- amorphous HfO<sub>2</sub> surface with OH at an areal density of 6.7 nm⁻², surface Hf atom (bonded to 6 O and H; 3.0 Å below the adsorbate-free surface's top heavy atom) beside intact adsorbed SiH3Cl, areal coverage of 0.84 per square nanometer: HSE06 ΔSCF on r²SCAN+rVV10 geometries (remark: its lab check passed, but had no case like this; one small patch, and a learned potential made the glass; at best metastable, as a reacted form is lower; less sure for a transition metal in a compound) Hf 4f7/2 CLS relative to the substrate component 0.29 eV
- the aqueous cleavage of the Si-N bond of Si(NHSiH3)2(NH2)-NH2 (a cluster model of silicon nitride) by water (helped by NH3), 3 further explicit waters, etchant at 1 mol/L, associative path: LC-ωPBE-D3(BJ)/SMD//B3LYP-D4 (remark: this method missed its lab check; ωB97M-V's Si-N barriers are far below those from measured etch rates) activation free energy at 25 °C (largest rise from the reactants or any earlier minimum) 67.0 kJ/mol, lg(k/s⁻¹) per bond from Eyring theory at 25 °C and c(etchant) = 1 mol/L 1.1
- amorphous In-Ga oxide (In:Ga = 1:5), O atom (bonded to 3 Ga; 3.85 Å from the defect) at interstitial H (charge -1; as a hydroxyl; nearest metals Ga at 2.3 Å, Ga at 2.5 Å, Ga at 2.6 Å, Ga at 2.7 Å and Ga at 2.7 Å): r2SCAN (remark: such values missed their lab check; a learned potential made the glass; metals trap two of the electrons, and in HSE06 such forms are almost never as stable as charge +1; includes a lasting rearrangement of the glass) ¹⁷O C_Q 4.50 MHz, asymmetry η<sub>Q</sub> of the quadrupole coupling tensor 0.32
- 4H-SiC(0001), with one H on each top Si atom, F atom (bonded to Si of the surface; one of 2 alike) of reacted ClF3 (split into ClF (with no bond to the surface) and 2 × F (on Si)), coverage 1.02 per nm²: HSE06 ΔSCF on r²SCAN+rVV10 geometries (remark: not checked against measurements; other products may be lower) F 1s core-electron binding-energy shift relative to molecular ClF<sub>3</sub> in the gas phase, F bound to Cl, mean over 3 atoms -2.42 eV
- wurtzite AlN (space group P63mc), B on Al's site next to a vacancy of N, charge 0, spin 1/2, about Cs symmetry, nucleus: B with 3 N at 1.60 to 1.62 Å, part of the defect and with the most spin: HSE06 (remark: in a test radical the isotropic part was over 25% off the all-electron value) isotropic hyperfine parameter a for ¹¹B 204 MHz, ¹¹B anisotropic hyperfine constant b (A∥ = a + 2b) 30.6 MHz
- antipolar orthorhombic Pbca ZrO<sub>2</sub> with an aluminum cation fraction of 12.5% and a compensating oxygen-vacancy concentration of 3.12% of O sites, +2% biaxial strain relative to the polar phase's (001) plane, lowest-energy orientation for this phase, one Zr<sub>28</sub>Al<sub>4</sub>O<sub>62</sub> SQS cell: HSE06 on r²SCAN+rVV10 geometries (remark: not checked against measurements) relative energy ΔE (vs. monoclinic film) 124.0 meV per formula unit
- Al-vacancy defect near the interface between Al<sub>2</sub>O<sub>3</sub> and Al<sub>0.25</sub>Ga<sub>0.75</sub>N(0001), 6.0 Å into Al<sub>0.25</sub>Ga<sub>0.75</sub>N from interface 1, Ga-polarity (0001) face of Al<sub>0.25</sub>Ga<sub>0.75</sub>N touching Al<sub>2</sub>O<sub>3</sub>, 4 bonds to N: HSE06 (remark: one site in one model) net spin magnetic moment in charge state -3 0.00 Bohr magnetons, shortest distance between N atoms on opposite sides of the vacancy, charge state -3 3.47 Å
- H/Ge(001)-(2×1), H-covered everywhere but the reaction site, reaction PH2* + H* → PH* + H2(g) (elimination from an adsorbed fragment; the group's H leaves with the other site's H) at neighbouring atoms of two dimers in one row (Ge-PH2 and Ge-H), cell cross-section 2.56 nm² parallel to the surface: HSE06-D3(BJ)//r²SCAN+rVV10 (remark: not checked against measurements; a spin crossing wasn't calculated) E<sub>act</sub> 2.12 eV
- OH adsorbed on bare amorphous Al2O3, coverage 0.90 per nm², intact: ωB97M-V//r²SCAN+rVV10 (remark: not checked against measurements; one small patch, and a learned potential made the glass; a bond of the surface opens) binding energy to the surface (negative if bound) -1.92 eV
- gas-phase proton-transfer reaction TiBr<sub>4</sub> + PH<sub>3</sub> → Ti(PH<sub>2</sub>)Br<sub>3</sub> + HBr: r²SCAN-D4//ωB97X-D3(BJ) (remark: the same calculation in ωB97M-V missed its lab check on transition metals' reaction enthalpies) Δ<sub>r</sub>H(298 K) 122.4 kJ/mol
- bare Ag(111) substrate, ordered monolayer of the phosphonic acid C2H7O3P (R-PO(OH)2 → RPO3H* + ½ H2, R = ethyl), packing density 3.47 molecules/nm², 1 per supercell: optB88-vdW on rev-vdW-DF2 geometries (remark: this kind of calculation missed its lab check; such changes were mostly too negative; noisy by about 0.05 eV) WF shift vs. uncoated substrate -0.47 eV
- amorphous CaMgSi2O6, one H2 molecule, at one cell's bottleneck, in a ring of 1 Ca, 2 Mg, 2 Si and 5 O atoms, centred 1.73 Å from the nearest atom of the undisturbed glass, closest contact H to O 1.81 Å, at the transition state: r²SCAN+rVV10 (remark: a learned potential made the glass) molecular Bader charge -0.04 e, molecular bond length 0.743 Å, maximum displacement d<sub>max</sub> of any glass atom 0.43 Å, glass strain energy 0.47 eV
- the aqueous cleavage of the Ge-O bond of Ge(OH)3-OGe(OH)3 (a cluster model of GeO2) by HF, 4 further explicit waters, etchant at 1 mol/L, associative path: ωB97M-V/SMD//B3LYP-D4 (remark: this method missed its lab check) gas-phase electronic contribution to the activation free energy at 25 °C 152.4 kJ/mol, continuum solvation component of the Gibbs free energy barrier at 25 °C -104.0 kJ/mol, ΔZPVE term in ΔG‡ (25 °C) -11.3 kJ/mol, thermal enthalpy contribution to ΔG‡ at 25 °C -0.1 kJ/mol, entropic contribution (−TΔS‡) to the Gibbs free energy of activation at 25 °C -1.4 kJ/mol
- TiTaN<sub>2</sub> (space group I4<sub>1</sub>/amd), bound H–vacancy pair, with the vacancy on the Ta site,, H-N coordination number 1, one Ti leaves its site to form the antisite Ti_Ta: r2SCAN (remark: the real crystal is probably full of vacancies, unlike this ideal one) lowest of the three local vibrational mode energies of H (host atoms fixed) 98 meV, H LVM energy (middle of 3 modes, fixed host) 100 meV, highest vibrational mode energy ħω of H (host atoms fixed) 402 meV
- ruthenium monosilicide (space group Pm-3m), pure shear stress on the (112) plane in the [11-1] direction: r2SCAN (remark: this method missed its lab check; in r2SCAN an instability sets in before the peak) ideal shear strength (first maximum of the true stress) 19.7 GPa, ratio of ideal shear strength to shear modulus 0.153
- the reaction Si2Cl6* → SiCl2SiCl3* + Cl* on Si-terminated NbSi2(10-12) precovered with 7.8 Cl per nm², 1.53 nm² cell: optB88-vdW//rev-vdW-DF2 (remark: the same calculation in rev-vdW-DF2 missed its lab check on clean surfaces' barriers; the surface itself rearranges; counts from the reactant's rearranged layer; only an estimate, as no saddle converged) E<sub>TS</sub> relative to the gas-phase reactant 1.61 eV
- amorphous In<sub>2</sub>O<sub>3</sub>, O atom (bonded to 4 In at 2.14 to 2.29 Å) (the higher in coupling of 2 such), non-defective cell, melt-quench realization 5: r2SCAN (remark: such values missed their lab check; a learned potential made the glass) ¹⁷O C_Q 2.09 MHz, asymmetry η<sub>Q</sub> of the quadrupole coupling tensor 0.48
- splitting of Al(CH<sub>3</sub>)<sub>2</sub>F* into Al(CH<sub>3</sub>)F* + CH<sub>3</sub>* on the mixed aluminum/cobalt-terminated CoAl(110) surface: optB88-vdW//rev-vdW-DF2 (remark: the same calculation in rev-vdW-DF2 missed its lab check) activation energy from the adsorbed reactant 0.29 eV, E<sub>TS</sub> relative to the gas-phase reactant -1.05 eV
- amorphous ternary oxide containing indium and gallium in a mole ratio of 1 to 1, Ga atom (bonded to 4 O; 3.64 Å from the defect) at an O vacancy holding one H (charge +1; as H on metal; the missing O was bonded to 2 In and 1 Ga; nearest metals Ga at 1.7 Å, In at 2.2 Å, In at 2.3 Å, In at 3.6 Å and In at 3.7 Å): r2SCAN (remark: not checked against measurements; a learned potential made the glass; without the cell's charged background, about 0.2 eV higher per unit of positive charge; with the core hole its sign may differ) initial-state contribution to the Ga 1s binding energy shift from the average over Ga atoms in the defect-free film -0.09 eV, ΔE<sub>B</sub>(Ga 1s, initial state) with respect to the same site in the defect-free cell -0.01 eV
- amorphous In-Zn oxide (In:Zn = 1:5), O atom (bonded to 1 In and 3 Zn at 1.91 to 2.23 Å), defect-free, quenched sample 4: r2SCAN (remark: such values missed their lab check; a learned potential made the glass) ¹⁷O C_Q 2.57 MHz, asymmetry η<sub>Q</sub> of the quadrupole coupling tensor 0.71
- amorphous ternary oxide containing gallium and zinc in a mole ratio of 5 to 1, O atom (bonded to 3 Ga; 2.88 Å from the defect) at interstitial H (charge +1; as a hydroxyl; nearest metals Ga at 2.3 Å, Ga at 2.4 Å, Ga at 2.5 Å, Ga at 2.6 Å and Ga at 3.4 Å): HSE06 on r²SCAN geometries (remark: such values missed their lab check; a learned potential made the glass; includes a lasting rearrangement of the glass) ¹⁷O C_Q 6.73 MHz
- wurtzite ZnO with Sc on 12.5% of the cation sites and compensating vacancies on 6.25% of the cation sites, stress-free, one quasi-random Zn39Sc6O48 cell: r²SCAN+rVV10 average Born effective charge of Zn perpendicular to the c axis 2.07 e, mean BEC of Zn along c 2.10 e, average Born effective charge of Sc perpendicular to the c axis 3.25 e, mean BEC of Sc along c 3.59 e, average Born effective charge of O perpendicular to the c axis -2.09 e, mean BEC of O along c -2.16 e
- non-crystalline In–Ga–Zn oxide with [In]:[Ga]:[Zn] = 5:1:3, Zn atom (bonded to 3 O; to 4 O without the defect; 1.73 Å from the defect) at an O vacancy (charge 0; the missing O was bonded to 2 In and 2 Zn; nearest metals Zn at 1.6 Å, Zn at 1.7 Å, In at 2.0 Å, In at 2.3 Å and Ga at 3.3 Å): r2SCAN (remark: such values missed their lab check; a learned potential made the glass; the structure isn't a minimum in HSE06; the sign means little, as η is near 1) ⁶⁷Zn quadrupole coupling constant (C_Q) -12.3 MHz, asymmetry η<sub>Q</sub> of the quadrupole coupling tensor 0.95
- TiSi2 (space group Cmcm), interstitial He, most stable site, He next to 5 Si: r2SCAN shortest He-Si interatomic distance 1.98 Å, distance between the He atom and the closest Si site of the perfect lattice 1.72 Å